rutile SnO₂ (P4₂/mnm), Al replacing Sn neighboring F replacing O, charge +1, spin 1/2, about Cs symmetry, nucleus: Sn with 6 O at 2.06 to 2.07 Å, 4.62 Å from the atom with the most spin
functional: PBEsol on HSE06 geometries
remark: the isotropic part lacks core polarization
isotropic ¹¹⁹Sn hyperfine coupling a: 29.0 MHz
axial ¹¹⁹Sn hyperfine coupling b (A∥ = a + 2b): 0.42 MHz